The (Ba_Hf–Ti_Hf) defect complex in monoclinic hafnium oxide [P2_1/c, monoclinic] (charge -3, spin 1/2, about C1 symmetry, nucleus: Hf with 7 O at 2.03 to 2.26 Å, 3.34 Å from the atom with the most spin) was studied in HSE06 (remark: hardly checked against measurements for such a metal; the isotropic part lacks core polarization), where its principal ¹⁷⁷Hf hyperfine value (smallest in size) equals 6.98 MHz, its principal ¹⁷⁷Hf hyperfine value (middle in size) equals 7.52 MHz and its principal ¹⁷⁷Hf hyperfine value (largest in size) equals 8.16 MHz.